DFT results

DFT-HSE06 gives C₄H₈Cl₂N₈Zn in P1̄ a calculated least direct gap of 5.96 eV and a calculated band gap with spin-orbit coupling of 5.84 eV.
DFT-r2SCAN gives CuSbF₇ in Imma an electron mass (along a) of 3.7 m_e, an electron mass (along b) of 16 m_e and an electron mass (along c) of 45 m_e.
DFT-r2SCAN predicts that DyOs2 in P63/mmc has a plasma frequency of 4.03 eV, a rms Fermi velocity of 3.26 ×10⁵ m/s, a resistivity times mean free path of 10.6 ×10⁻¹⁶ Ω m², a lowest plasma frequency of 3.78 eV, a highest plasma frequency of 4.50 eV and a resistivity times mean free path along best axis of 8.17 ×10⁻¹⁶ Ω m².
DFT-r2SCAN gives Gd₂MnN₃ in Immm a mean electron effective mass of 1.00 electron masses.